When He migration by the interstitial mechanism in Ta2N (P-31m) (at the highest saddle for diffusion within the (001) plane, He next to 3 Ta and 1 N) is calculated with r2SCAN, the lower He vibrational frequency ħω normal to the jump path in a rigid host lattice is 44 meV and the higher He vibrational frequency ħω normal to the jump path in a rigid host lattice is 87 meV.